α-Al₂O₃ (surface orientation (0001), no adsorbates), ordered monolayer of the phosphonic acid C7H9O3P (R-PO(OH)2 → RPO3H* + H*, R = benzyl, H* on a surface anion) by optB88-vdW on rev-vdW-DF2 geometries (remark: not checked against measurements; a small difference, which magnifies errors; at one density or more, protons moved, so the layer isn't quite the equation's product; at one density or more, includes a rearrangement of the surface) → reaction energy ΔE_r per molecule inserted into the monolayer (from 2.56 to 3.41 molecules/nm², negative if downhill) -2.4 eV
bare Cu(100), ordered monolayer of the carboxylic acid C8H8O2 (R-COOH → RCOO* + ½ H2, R = benzyl) by rev-vdW-DF2 (remark: not checked against measurements; a small difference, which magnifies errors) → reaction energy ΔE_r per molecule inserted into the monolayer (from 3.94 to 4.51 molecules/nm², negative if downhill) -1.0 eV, reaction energy ΔE_r per molecule inserted into the monolayer (from 4.51 to 5.26 molecules/nm², negative if downhill) 0.0 eV